{"compound": "Lu2PdAg", "space_group": "P4/mmm, tetragonal", "system": "+1% strain applied along the [110] axis", "method": "HSE", "remark": "without LO-TO splitting", "highest-frequency Γ mode without LO–TO splitting [cm⁻¹]": 126}
{"compound": "CoZn5", "space_group": "R32, rhombohedral", "method": "GGA-PBEsol", "remark": "without LO-TO splitting", "highest-frequency Γ mode without LO–TO splitting [cm⁻¹]": 240}
{"compound": "SrCa5O6", "space_group": "C2/m, monoclinic", "system": "-0.5% (001) biaxial strain", "method": "GGA-PBEsol", "remark": "without LO-TO splitting", "highest-frequency Γ mode without LO–TO splitting [cm⁻¹]": 473}
{"compound": "SrHfO3", "space_group": "Cmcm, orthorhombic", "system": "-1.5% (010) biaxial strain", "method": "r²SCAN", "remark": "without LO-TO splitting", "highest-frequency Γ mode without LO–TO splitting [cm⁻¹]": 839}
{"compound": "Mg2Hg2Se3Te", "space_group": "P3m1, trigonal", "method": "SevenNet-l3i5+D3(BJ) (machine-learned potential)", "remark": "without LO-TO splitting", "highest-frequency Γ mode without LO–TO splitting [cm⁻¹]": 292}
{"compound": "PtAgZn2", "space_group": "Fm-3m, cubic", "method": "HISS", "remark": "without LO-TO splitting", "highest-frequency Γ mode without LO–TO splitting [cm⁻¹]": 173}
{"compound": "W2CrFe", "space_group": "Fm-3m, cubic", "method": "r²SCAN", "remark": "without LO-TO splitting", "highest-frequency Γ mode without LO–TO splitting [cm⁻¹]": 287}